First-principles data

r²SCAN predicts that the Te(3d) photoemission peak of NbTe<sub>2</sub> (R3m, No. 160) (reference: NiTe2, in space group 164) has a binding energy relative to the Fermi level of 572.06 eV, a chemical shift of the core level of -0.56 eV, an initial-state component of the XPS chemical shift of -1.03 eV and a final-state part of the XPS binding energy shift of 0.47 eV.

r²SCAN predicts that the Zr(3d) photoemission peak of TiZr<sub>3</sub>N<sub>4</sub> (Pm-3m, No. 221) (reference: zirconium, in space group 194) has a binding energy relative to the Fermi level of 179.58 eV, a chemical shift of the core level of 0.78 eV, an initial-state component of the XPS chemical shift of 0.60 eV and a final-state part of the XPS binding energy shift of 0.18 eV.